DFT results

Ia-3 Lu2O3(110) on Fm-3m NiSi2(110) / r2SCAN+rVV10 (remark: carriers leaked into the film; this method missed its lab check) / out-of-plane high-frequency dielectric constant of the film: 3.93
hexagonal BaAgSb(0001) grown on monoclinic Ta₂O₅(100) / r2SCAN+rVV10 / work of separation (WoS): 0.64 J m-2 / shortest distance across the interface: 2.72 Å / interfacial dipole shift: -2.89 eV
hexagonal TiB₂(10-12) grown on tetragonal K₂HgO₂(001) / r2SCAN+rVV10 (remark: this method failed a lab check: work of separation) / work of separation (WoS): 2.63 J m-2
tetragonal ZnSnP₂(110) with a cubic GaAs(110) overlayer / r2SCAN+rVV10 with HSE06 band edges (remark: not checked against measurements) / valence band step from ZnSnP₂ to GaAs: 0.38 eV / conduction band step from ZnSnP₂ to GaAs: -0.03 eV [experiment: the interface of GaAs with ZnSnP2: valence band offset = 0.13 eV (in size, staggered gaps), conduction band offset = 0.03 eV (GaAs's edge is the higher, staggered gaps)]
In/AlP(110) contact / r2SCAN / specific interface energy γ_i: 0.53 J m-2
marcasite-type CuSe₂(101) grown on orthorhombic PtO₂(110) / r2SCAN+rVV10 (remark: this method failed a lab check: work of separation) / work of separation (WoS): 1.42 J m-2
fcc Pt(111) grown on rhombohedral MoS₂(0001) / r2SCAN+rVV10 (remark: this method failed a lab check: work of separation) / work of separation (WoS): 1.05 J m-2
CoSi₂/Si(111) contact, with Sb segregated at the interface / r2SCAN with HSE06 band edges (remark: this method failed its lab check) / electron barrier height: 0.18 eV / hole barrier height: 0.94 eV
cubic Si(111) grown on trigonal CaIr₂P₂(0001) / r2SCAN+rVV10 / shortest distance across the interface: 2.28 Å
(010)-oriented TiGe₂ contact on (001)-oriented germanium, with aluminum substituted for germanium at the interface, 1.24 x 10^14 cm^-2 / HSE06 (remark: an idealized interface; the same calculation in r2SCAN failed its lab check) / change in electron barrier height upon doping: 0.11 eV
ZnₓMg₁₋ₓS (x = 0.875)/ZnS heterojunction, pseudomorphic on ZnS(001) / HSE06 with spin–orbit coupling / conduction band step from Zn₀.₈₇₅Mg₀.₁₂₅S to ZnS: 0.023 eV / valence band step from ZnS to Zn₀.₈₇₅Mg₀.₁₂₅S: -0.107 eV / calculated band gap E_g of Zn₀.₈₇₅Mg₀.₁₂₅S: 3.471 eV / calculated band gap E_g of ZnS: 3.388 eV
P4/nmm ZrSiSe(001) on Aea2 Si2CN4(100) / r2SCAN+rVV10 with HSE06 band edges (remark: this method failed a lab check: a barrier's change between two metals on one substrate) / electron barrier height: 2.98 eV / hole barrier height: 2.79 eV